First-principles data

At the PBE+U level, TaMnCuO4 (space group P4322) shows a calculated E_CBM − E_VBM over the mesh k-points only (may exceed the true E_g, taken as 0 if below 0.1 eV) of 1.35 eV. At the DFT-r2SCAN level, GaCoSr2O5 (space group Fmmm) shows a calculated E_CBM − E_VBM over the mesh k-points only (may exceed the true E_g, taken as 0 if below 0.1 eV) of 0.46 eV.